DFT results

Formula	System	Theory	Remark	Result
amorphous In-Zn oxide (In:Zn = 1:3)	O atom (bonded to 1 In and 3 Zn; 2.79 Å from the defect) at interstitial H (charge +1; as a hydroxyl; nearest metals Zn at 2.3 Å, Zn at 2.5 Å, In at 2.6 Å, In at 2.9 Å and Zn at 2.9 Å)	r2SCAN	not checked against measurements; a learned potential made the glass; includes a lasting rearrangement of the glass; without the cell's charged background, about 0.2 eV higher per unit of positive charge; with the core hole its sign may differ	O 1s BE shift (initial state only) vs. mean O BE of the defect-free film -0.08 eV; initial-state O 1s core-level binding energy shift relative to the same atom in the defect-free structure 0.00 eV
ionization of the monoanion [TeO(C2H4NO2)(OH)4]⁻ to the dianion [TeO2(C2H4NO2)(OH)3]²⁻ and H⁺ in aqueous media	ligand, in any protonation state: glycinate	ωB97M-V/C-PCM//B3LYP-D4 with no outer waters and a literature proton hydration energy	the same calculation in ωB97M-V/SMD missed its lab check	negative base-10 logarithm of the acid dissociation constant at 25 °C 14.9
amorphous In-Zn mixed oxide with a molar In-to-Zn ratio of 5:1	In atom (neighbours O at 2.06, 2.18 and 2.18 Å; H at 1.71 Å; nearest metal In at 3.39 Å; 1.71 Å from the defect) at interstitial H (charge -1; as H on metal; nearest metals In at 1.7 Å, In at 2.5 Å, In at 3.1 Å, In at 3.3 Å and In at 3.4 Å)	LAK on r2SCAN geometries	such values missed their lab check, which had only other elements; a learned potential made the glass; usually not the lowest form at this charge; includes a lasting rearrangement of the glass	C_Q (e²qQ/h) of ¹¹⁵In -470 MHz; asymmetry parameter of the nuclear quadrupole interaction 0.08
formation of CH3* and H* from CH4* on the Al/Co-terminated CoAl(110) slab with Al(CH3) preadsorbed at a surface density of 6.6 nm⁻²	slab area 0.91 × 10⁻¹⁴ cm² per cell	harmonic transition-state theory on RPBE//rev-vdW-DF2	the layer rearranges into a higher form than its reference, and a lower one may exist; the barrier may be too high, as the path starts above the reactants' lowest state	log₁₀(k_−1/s⁻¹), reverse step, per site with θ = 1 for each reacting adsorbate, T = 300 °C 8.1
the reaction AlH(CH3)2I* + Cu* → AlH(CH3)I* + Cu(CH3)* on Al/Cu-terminated θ-CuAl2(101)	-	harmonic transition-state theory on optB88-vdW//rev-vdW-DF2	the same calculation in rev-vdW-DF2 missed its lab check on barriers; the barrier may be far too high, as the path may not begin at the reactant's lowest pose; only an estimate, as no saddle converged; further bonds break past the saddle	log₁₀(k_−1/s⁻¹), reverse step, per site with θ = 1 for each reacting adsorbate, T = 300 °C 6.0
first transition state in the aqueous cleavage of the Si-Sb bond of SiH2(OH)-SbH2 (a cluster model of antimony-doped silicon) by NH2O⁻	3 further explicit waters, etchant at 1 mol/L, associative path; at this point: Si-O forms	B3LYP-D4/C-PCM	-	d(Si–Sb) for the bond to the leaving group 2.597 Å; magnitude of the imaginary wavenumber 100 cm-1; interatomic distance r(Si-O) for the developing bond 2.423 Å; entering group–reaction centre–leaving group angle 77 deg
W diffusion along the Σ5 (001) twist GB in fcc Rh	-	r2SCAN	this method missed its lab check	sum of migration energy along [310] and any defect formation energy 2.38 eV; sum of migration energy along [-130] and any defect formation energy 2.33 eV; activation energy in the easiest direction minus the bulk value -1.84 eV; Q_gb − Q_v + E_seg (minimum over directions, E_seg < 0 for segregation) -2.00 eV
a layer of atomic N on the Si/Ti-terminated TiSi(210) surface	axes b < c < a, 10.3 N atoms/nm²	BEEF-vdW on rescaled rev-vdW-DF2 geometries	the same calculation in rev-vdW-DF2 missed its lab check on pure metals; the layer reconstructs the surface, and other reconstructions may be lower; metastable, as a structure with one of the layer's atoms under the surface lies lower	mean adsorption energy per N atom, N taken from gaseous NH3 minus 3/2 H2, negative if exothermic -0.06 eV
rutile tin dioxide	In on the Sn site neighboring Ga on the Sn site, charge -1, spin 1/2, about Cs symmetry, nucleus: Sn with 6 O at 2.05 to 2.09 Å, 3.61 Å from the atom with the most spin	HSE06	the isotropic part lacks core polarization	smallest-magnitude principal value of the ¹¹⁹Sn hyperfine tensor 15.4 MHz; intermediate-magnitude principal value of the ¹¹⁹Sn hyperfine tensor 16.5 MHz; tin-119 hyperfine tensor eigenvalue with the largest absolute value 17.0 MHz
α-cristobalite SiO2(101) with 2.4 OSiMe3 and 2.4 OH per nm²	Zr atom (in a molecule with no bond to the surface; bonded to 3 N and 5 C) of intact adsorbed ZrCp(NMe2)3, coverage 0.61 per nm²	PBEsol ΔSCF on r2SCAN+rVV10 geometries	its lab check passed, but had no case like this; one of several forms of this termination; its calibration, in a metal, may not carry over; less sure for a transition metal in a compound	BE(Zr 3d5/2) relative to E_vac of the surface prior to adsorption (single-line experimental calibration) 184.43 eV
amorphous 1:1:2 indium-gallium-zinc oxide	Ga atom (with a share of the trapped electrons; neighbours O at 1.85 and 1.86 Å; nearest metal In at 2.76 Å; 2.73 Å from the defect) at an O vacancy (charge 0; the missing O was bonded to 1 In and 2 Zn; nearest metals Zn at 1.9 Å, Zn at 2.0 Å, Ga at 2.7 Å, In at 2.7 Å and Zn at 3.5 Å)	r2SCAN	a learned potential made the glass	change in atomic-sphere s occupancy Δn_s (same atom, with the defect minus without) 0.15
amorphous Al2O3 surface model (OH coverage = 7.2 nm⁻²)	loss peak (mostly the bend of OH bonded to two Al) in the infrared difference spectrum (after less before, reacting groups only, field normal to the surface, 20 cm-1 line width) of the step O-H* + HfCl4 → O-HfCl3* + HCl, computational cell 1.1 nm² in area	r2SCAN+rVV10	not checked against measurements; one small patch, and a learned potential made the glass; other bonds also changed, which the equation doesn't show; the product may have lower forms	infrared (IR) absorption intensity lost per simulation cell, as for one line of the same height 20 km/mol